{"compound": "CdS (cadmium sulphide)", "space_group": "F-43m, No. 216", "system": "in shear on (111) along [1-10], other stresses relaxed", "method": "DFT (r2SCAN)", "remark": "not checked against measurements", "engineering shear strain at the peak stress [%]": 35}
{"compound": "Ni (nickel)", "space_group": "Fm-3m, No. 225", "system": "in shear on (111) along [1-10], other stresses relaxed", "method": "RPBE", "remark": "not checked against measurements", "engineering shear strain at the peak stress [%]": 14}